crystal  symmetry  functional  Cr spin moment [μ_B]  experimental value
1T-chromium ditelluride  P-3m1, No. 164  revPBE  2.67  -
spinel mercury chromium sulfide  -  revTPSS  2.70  ordered moment 2.71 μB (for Cr, 4.2 K)